Simulation summary

| Compound | Symmetry | System | Functional | Result |
|---|---|---|---|---|
| SrSc4Zn5 | P4/mmm | (110) surface, 9.6 Å film | DFT-r2SCAN | avg. NN distance r_NN 2.859 Å; slab thickness between the outermost nuclei 8.820 Å; smallest interatomic separation 2.695 Å |
| InSn3(100) surface | I4/mmm | t_film = 4.7 Å | DFT-PBEsol | avg. NN distance r_NN 3.223 Å; slab thickness between the outermost nuclei 2.784 Å; smallest interatomic separation 3.196 Å |
| Au2Al | Fm-3m | (110) surface, 4.2 Å film | DFT-r2SCAN | avg. NN distance r_NN 2.556 Å; slab thickness between the outermost nuclei 2.394 Å; smallest interatomic separation 2.556 Å |
| HgAsP | - | (11-20) thin film, thickness ≈ 9 Å, indices referred to the ordered cell, Sb substituted for the outermost P | DFT-PBEsol | avg. NN distance r_NN 2.543 Å; vertical distance between the top and bottom atoms 7.518 Å; substituent–host NN distance in the slab 2.619 Å |
| La2ScGe2 | - | (100) thin film, thickness ≈ 8 Å, indices referred to the ordered cell, Lu substituted for the outermost La | DFT-PBEsol | avg. NN distance r_NN 2.792 Å; vertical distance between the top and bottom atoms 5.691 Å; substituent–host NN distance in the slab 2.907 Å |
| Ba2IrNiZn6(11-20) surface | R-3m | t_film = 6.6 Å | DFT-r2SCAN | avg. NN distance r_NN 2.561 Å; slab thickness between the outermost nuclei 5.460 Å; smallest interatomic separation 2.384 Å |
| Ni3InBi(11-20) surface | P-6m2 | t_film = 8.5 Å | DFT-r2SCAN | avg. NN distance r_NN 2.521 Å; slab thickness between the outermost nuclei 7.162 Å; smallest interatomic separation 2.463 Å |
| ordered Cd0.25Zn0.75S0.5Te0.5(11-20) surface | P3m1 | t_film = 8.3 Å | DFT-HSE06 | avg. NN distance r_NN 2.439 Å; slab thickness between the outermost nuclei 7.019 Å; smallest interatomic separation 2.260 Å |
| Mg4Co | C2/c | (001) surface, 3.9 Å film | DFT-PBEsol | avg. NN distance r_NN 2.485 Å; slab thickness between the outermost nuclei 2.961 Å; smallest interatomic separation 2.170 Å |
| AlB2-type ThSi2(11-20) surface | - | t_film = 12.3 Å | DFT-r2SCAN | avg. NN distance r_NN 2.601 Å; slab thickness between the outermost nuclei 10.28 Å; smallest interatomic separation 2.347 Å |
| Rh4Pt(101) surface | I4/m | t_film = 9.7 Å | DFT-r2SCAN | avg. NN distance r_NN 2.608 Å; slab thickness between the outermost nuclei 8.660 Å; smallest interatomic separation 2.557 Å |
| Ir2CoZn | - | (110) thin film, thickness of about 8 Å, with substitution of the outermost Co by Ru | DFT-PBEsol | avg. NN distance r_NN 2.537 Å; vertical distance between the top and bottom atoms 6.319 Å; substituent–host NN distance in the slab 2.527 Å |
| ordered ZrSe1.5Te0.5 | Cc | free-standing 2D crystal, 1L | HSE06+D3 | avg. NN distance r_NN 2.713 Å; vertical distance between the top and bottom atoms 3.389 Å; lattice parameter a 6.639 Å; unit cell dimension b 7.668 Å |
| LaNiCu2(001) surface | P-1 | t_film = 6.0 Å | DFT-r2SCAN | avg. NN distance r_NN 2.525 Å; slab thickness between the outermost nuclei 4.048 Å; smallest interatomic separation 2.409 Å |
| SbTeBr | P3m1 | free-standing 2D crystal, 1L | r²SCAN+D3(BJ) | avg. NN distance r_NN 2.982 Å; vertical distance between the top and bottom atoms 3.516 Å; lattice parameter a 4.187 Å |
| Ti3FeRh2(110) surface | P4/mmm | t_film = 8.2 Å | DFT-r2SCAN | avg. NN distance r_NN 2.520 Å; slab thickness between the outermost nuclei 6.593 Å; smallest interatomic separation 2.353 Å |